Simulation summary

[HSE06+D3] LuBrF2 (Pmmn): net magnetization = 0.0 μB/atom